Simulation summary

underdense amorphous InGaZnO4 of density 5.24 g/cm³, Zn atom (bonded to 4 O; to 5 O without the defect; 2.42 Å from the defect) at an O vacancy holding two H (charge 0; as two H on metals; the missing O was bonded to 2 In and 2 Zn; nearest metals Zn at 2.1 Å, In at 2.2 Å, Zn at 2.6 Å, In at 3.2 Å and Ga at 3.4 Å); HSE06 on r²SCAN geometries (remark: such values missed their lab check; a learned potential made the glass; includes a lasting rearrangement of the glass); ⁶⁷Zn C_Q 34.5 MHz
monoclinic hafnium oxide, pair made of a La-for-Hf substitution and the O vacancy, charge -2, spin 1/2, on the O site with 3 Hf at a mean 2.08 Å, about C1 symmetry, nucleus: Hf with 6 O at 2.03 to 2.31 Å, 3.24 Å from the atom with the most spin; r²SCAN on HSE06 geometries; N↑ − N↓ in the atom's Voronoi cell 0.012 electrons
Si(111), with one H on each top Si atom, etch step (*Si)GeHCl2 + HCl(g) → *SiH + GeHCl3(g) (HCl breaking the last Ge-Si back bond), 1.15 nm² cell; RPBE//r²SCAN+rVV10 (remark: not checked against measurements); initial-state adsorption energy E_ad (negative for binding) 0.03 eV; ΔE (separated reactants → separated products) -0.45 eV; reaction energy ΔE_r (free reactants to adsorbed products, desorption excluded) -0.31 eV; E_des of the gaseous product -0.14 eV
alpha-quartz SiO2 [P3221], interstitial F next to interstitial H, charge -1, spin 1/2, about C1 symmetry, nucleus: F with 1 Si at 1.70 Å, part of the defect, 2.55 Å from the atom with the most spin; PBEsol on HSE06 geometries (remark: this charge is never the stable one; in a test radical the isotropic part was over 25% off the all-electron value); ¹⁹F isotropic hfc constant 7.33 MHz; axial component b of the fluorine-19 hyperfine interaction (A∥ = a_iso + 2b) 23.9 MHz
H2 dissociation (H2* → 2 H*) on Ru(10-15) with 5.9 preadsorbed C2H5 per nm², cell cross-section 1.35 nm^2; harmonic transition-state theory on optB88-vdW//rev-vdW-DF2 (remark: the same calculation in rev-vdW-DF2 missed its lab check on clean surfaces' barriers; the layer rearranges into a lower form than its reference; it may split as it lands; the barrier may be too high, as the path starts above the reactants' lowest state; counts from the reactant's rearranged layer; the top may be too high, as its layer is in a higher form than the reactant's; the search may have missed a lower arrangement of the layer); lg(k_fwd/s⁻¹) at 200 °C 7.5; lg(k_fwd/s⁻¹) at 300 °C 8.5; lg(k_fwd/s⁻¹) at 400 °C 9.2
Ti(N(CH3)2)4 adsorbed on Si-terminated C54-TiSi2(111) precovered with 17.6 Ti per nm², cell cross-section 1.82 nm^2; optB88-vdW//rev-vdW-DF2 (remark: the same calculation in rev-vdW-DF2 missed its lab check on clean surfaces; the program warned about an electronic state; it binds differently on the clean surface); adsorption energy difference from the bare surface (positive if weaker) -1.42 eV
SiF4 adsorbed on the Ir (211) facet; RPBE//rev-vdW-DF2 (remark: the same calculation in rev-vdW-DF2 missed its lab check); adsorption energy E_ads (negative = bound) 0.14 eV; energy of formation from HF(g), SiH4(g) and H2(g) -4.50 eV
As(NMe2)3 adsorbed on hydroxylated α-Al2O3(0001), with 15.3 bridging OH per nm², molecular adsorbate, areal density 0.73 nm⁻²; r²SCAN+rVV10; substrate deformation energy E_def,sub 0.02 eV; deformation energy of the adsorbate 0.05 eV; interaction energy of adsorbate and substrate frozen in their adsorbed geometries -0.92 eV; adsorption energy contribution from nonlocal vdW correlation -0.52 eV
amorphous indium zinc oxide (In:Zn = 5:1 in atomic ratio) with interstitial hydrogen, charge +1 (hydroxyl), O–In bond lengths 2.15, 2.23 and 2.44 Å, H to next O 1.95 Å; r²SCAN (remark: a learned potential made the glass; this method's wavenumbers just missed their lab check); ω(O-H), harmonic stretch 3391 1/cm; O–H bond length 0.983 Å; Q_B(H) 0.60 e
clean tungsten (110) surface, Mo(CO)6 adsorbed on a full inhibitor layer of iodoethane (bound by EtI → C2H4* + I* + ½ H2; 2.7 per nm²), 1.48 nm² supercell, gas pressure 10 Pa; transition-state theory on optB88-vdW//r²SCAN+rVV10 (remark: not checked against measurements; with estimated vibrations); log10(equilibrium coverage) of the molecularly adsorbed species at 250 °C, as a fraction of sites and with reactions neglected -8.2
a-ZrO2 on a-Al2O3, O atom (bonded to 2 Al at 1.87 to 1.89 Å and 2 Zr at 2.19 to 2.21 Å; 0.4 Å into the amorphous ZrO2 from the interface) in a stack; r²SCAN ΔSCF on HSE06 geometries (remark: atoms' shifts narrowly missed their lab check; one small model of the interface); core-level shift (CLS) of O 1s from its mean binding energy at interior sites of the amorphous ZrO2 0.59 eV
isolated neutral Se–Hf atom pair, head-on impact, CM-frame energies, lowest electronic state obtained; scalar-relativistic PBE0 (remark: not checked against measurements; lacks spin-orbit coupling, which matters here); r_min at 1 eV 1.780 Å; r_min at 3 eV 1.728 Å; r_min at 10 eV 1.606 Å; r_min at 30 eV 1.416 Å; r_min at 100 eV 1.145 Å; r_min at 300 eV 0.903 Å
elementary step SiHOH* + * → SiOH* + H* on Mo(110); harmonic transition-state theory on RPBE//rev-vdW-DF2; lg(k_fwd/s⁻¹) at 200 °C 12.9; lg(k_fwd/s⁻¹) at 300 °C 12.9; lg(k_fwd/s⁻¹) at 400 °C 12.9; log10 k_b (s⁻¹ per site, unit coverages) at 300 °C 9.5
monoclinic zirconia [P2_1/c], Re-for-Zr substitution, net magnetization 2 μB (q = +1), 3 μB (q = 0); HSE (remark: a lower electronic state was found; the host also self-traps holes; such barriers missed their lab check, and real ones can be far lower); Marcus hole-capture barrier, q = 0 0.34 eV
Cl-covered Ge(110), reaction P(SiH3)3(g) + Cl* → P(SiH3)2* + SiH3Cl(g) (exchange with a surface group; the two bonds swap partners) at a surface Ge atom, periodic surface cell, 1.36 nm²; ωB97M-V//r²SCAN+rVV10 with a CCSD(T) cluster correction (remark: not checked against measurements; includes a rearrangement after desorption; includes the strain of a crowded layer); energy required to desorb the gaseous product -1.80 eV
NH2/NH-terminated amorphous Si3N4 (4.3 NH2/nm², 4.3 NH/nm²), reaction [C11H19O2]* + RuO4 → [C11H19O2]O2RuO2* at a full inhibitor layer of 2,2,6,6-tetramethyl-3,5-heptanedione (enol) (bound by Hthd + NH2* → C11H19O2* + NH3; 1.7 per nm²), simulation cell cross-section 1.16 nm²; optB88-vdW//r²SCAN+rVV10 (remark: not checked against measurements; its edge-sharing tetrahedra may be unusually reactive; its electronic state is in doubt; one patch of a glass that a learned potential made; the slab has a lower form); activation energy E_a referenced to the adsorbed state 1.12 eV
tetragonal barium titanate [P4mm], tetragonal perovskite structure, in tension along [100], other stresses relaxed; RPBE (remark: the same calculation in r2SCAN missed its lab check; in r2SCAN the structure is unstable, or nearly so, even before it's strained; earlier instabilities weren't tested); ideal strength in tension (first peak of the true stress vs. strain curve) 15.8 GPa
GaSb [F-43m], interstitial Na at the antiphase boundary on (110), charge +1; HSE06 on r²SCAN geometries (VASP) (remark: not checked against measurements); ΔE_seg, most favourable site in the fault, negative values favouring segregation 0.049 eV; minimum segregation energy among sites near the fault, negative if attractive -0.053 eV